Computed values

1. LuB in P6/mmm: r²SCAN+rVV10 calculated band gap 0.00 eV
2. BeTi2B2O8 in I-42m: r²SCAN+U formation enthalpy -2.96 eV per atom